Within hybrid DFT (HSE06), a (110) film of Bi₂InY (approximately 9 Å thick, with Sc on the outermost Y sites) is found to have a work function Φ of 3.97 eV.